Computed values

Formula	Space group	System	Theory	Remark	Result
orthorhombic AuSn2	Pbca, no. 61	(001)-oriented surface, 5.9 Å thick film	DFT (PBEsol)	doubtful	N(E) within ~0.2 eV of E_F 0.332 states/eV per atom
body-centered cubic Mo	-	(111)-oriented surface, 6.3 Å thick film	BLYP	-	N(E) within ~0.2 eV of E_F 1.178 states/eV per atom
trigonal TiTaNbC3	P3m1, no. 156	(11-20)-oriented surface, 7.7 Å thick film	DFT-LDA	-	N(E) within ~0.2 eV of E_F 0.375 states/eV per atom
rhombohedral VNiF	R3m, no. 160	-	revPBE	-	N(E) within ~0.2 eV of E_F 0.972 states/eV per atom; average Fermi velocity 2.591 10⁵ m/s
hexagonal LaGa2	P6/mmm, no. 191	(10-11)-oriented surface, 5.7 Å thick film	DFT (PBE)	doubtful	N(E) within ~0.2 eV of E_F 0.313 states/eV per atom
Pt2Mo-type VNi2	Immm	(110) surface, 10.2 Å film	DFT (PBE)	-	N(E) within ~0.2 eV of E_F 0.918 states/eV per atom
monoclinic PtNi2	P21/m, no. 11	(010)-oriented surface, 5.3 Å thick film	DFT (PBEsol)	-	N(E) within ~0.2 eV of E_F 1.914 states/eV per atom; spin polarisation in the vicinity of the Fermi level -78.02 %; largest local spin magnetic moment μ_spin 0.862 Bohr magnetons
monoclinic YCI	C2/m, no. 12	-	rev-vdW-DF2	-	N(E) within ~0.2 eV of E_F 0.287 states/eV per atom
trigonal ZrSeTe	P-3m1, no. 164	sheet, 3 layers thick	PBE+D2	-	N(E) within ~0.2 eV of E_F 0.249 states/eV per atom
1T-TiSe2	-	sheet, number of layers: 1	DFT (PBEsol)	-	N(E) within ~0.2 eV of E_F 0.310 states/eV per atom
dhcp Al	P63/mmc, no. 194	(0001)-oriented surface, 16.4 Å thick film	DFT (PBEsol)	-	N(E) within ~0.2 eV of E_F 0.472 states/eV per atom
CoPt2Ni3	-	(100) film, approximately 13 Å thick, indexed in the ordered unit cell, with Ru on the outermost Pt sites	PBE+rVV10L	-	N(E) within ~0.2 eV of E_F 1.411 states/eV per atom; spin polarisation in the vicinity of the Fermi level -43.51 %; largest local spin magnetic moment μ_spin 1.966 Bohr magnetons